DFT results

tetragonal Ge3C (space group P-4m2, No. 115) | r2SCAN meta-GGA (remark: doubtful: it includes the strain energy of another functional's geometry) | ΔHf: 0.48 eV per atom